{"compound": "clean Cu(111)", "system": "HfI4 adsorbed on a full inhibitor layer of butanethiol (bound by BuSH → C4H9S* + ½ H2; 6.1 per nm²), less one molecule per cell,, supercell area 1.48 nm², p_gas = 10 Pa", "method": "transition-state theory on rev-vdW-DF2//r²SCAN+rVV10", "remark": "not checked against measurements; with estimated vibrations", "log10 θ_mol,eq (fractional, non-reactive) at 250 °C": -9.6}
{"compound": "first transition state in the aqueous cleavage of the Si-O bond of Si(OH)2-O in the ring Si(OH)2O(Si(OH)2O) (a cluster model of strained SiO2) by water (helped by H3PO4)", "system": "3 further explicit waters, etchant at 1 mol/L, associative path; at this point: Si-O forms", "method": "B3LYP-D4/C-PCM", "Si–O distance to the leaving group [angstrom]": 1.693, "magnitude of the imaginary wavenumber [cm⁻¹]": 63, "incipient Si–O bond length [angstrom]": 2.959, "angle between the incoming and leaving groups at the reaction center [degrees]": 81}
{"compound": "overlayer of OH on the Mo/N-terminated (001) surface of β-Mo2N", "system": "1.08 nm² surface supercell", "method": "rev-vdW-DF2", "remark": "not checked against measurements", "E_f per adsorbate at 0.9 nm⁻² (average, referenced to H2O(g) and H2(g)) [eV]": -1.01, "E_f per adsorbate at 3.7 nm⁻² (average, referenced to H2O(g) and H2(g)) [eV]": -1.21, "E_f per adsorbate at 5.6 nm⁻² (average, referenced to H2O(g) and H2(g)) [eV]": -1.19, "E_f per adsorbate at 7.4 nm⁻² (average, referenced to H2O(g) and H2(g)) [eV]": -1.17, "E_f per adsorbate at 9.3 nm⁻² (average, referenced to H2O(g) and H2(g)) [eV]": -1.16, "E_f per adsorbate at 11.1 nm⁻² (average, referenced to H2O(g) and H2(g)) [eV]": -1.12}
{"compound": "isolated neutral Ti–Rb atom pair", "system": "lowest state found, referenced to the free atoms", "method": "scalar-relativistic PBE0", "remark": "not checked against measurements", "pair potential V(r) at r = 0.25 Å [eV]": 8665.2, "pair potential V(r) at r = 0.3 Å [eV]": 5690.2, "pair potential V(r) at r = 0.35 Å [eV]": 3959.5, "pair potential V(r) at r = 0.4 Å [eV]": 2716.7, "pair potential V(r) at r = 0.45 Å [eV]": 1917.2, "pair potential V(r) at r = 0.5 Å [eV]": 1399.6}